We ran r²SCAN on the (112) face of V20PdSi4C7 (Cmm2, no. 35) and found that its surface energy γ is 2.63 J/m². When hexagonal Tb(OH)3 (P63/m, no. 176) is calculated with HSE06 (remark: 4f levels left out), the calculated VBM–CBM gap is 5.49 eV.